Calculated properties

Compound & Space group & Method & Remark & Net moment [μB per atom] \\
\hline
KAuTe & P6$_3$/mmc & r2SCAN meta-GGA & - & 0.00 \\
Ti8CN3 & Cmmm & r2SCAN meta-GGA & - & 0.00 \\
Si$_2$Te & Cmcm & r2SCAN+U+rVV10 & - & 0.00 \\
Al$_4$(P$_2$S$_6$)$_3$ & C2 & r2SCAN+rVV10 & - & 0.00 \\
CuHg$_2$GaS$_4$ & I$\bar{4}$2m & r2SCAN+rVV10 & - & 0.00 \\
Bi$_2$TeS$_2$ & R3m & r2SCAN+rVV10 & - & 0.00 \\
Ti$_6$Co$_7$Ga$_{16}$ & I4/mmm & r2SCAN meta-GGA & - & 0.09 \\
Ca$_{23}$Hf$_4$TaO$_{32}$ & Cmmm & r2SCAN meta-GGA & - & 0.00 \\
Ba$_3$CaCr$_4$(PO$_4$)$_8$ & C2 & r2SCAN+U & the magnetic order is undecided & 0.17 \\
CdAlBiTe & R3m & r2SCAN meta-GGA & - & 0.00 \\
YAsS & Pnma & r2SCANh & - & 0.00 \\
half-Heusler LiGaSn & F$\bar{4}$3m & r2SCAN+rVV10 & - & 0.00 \\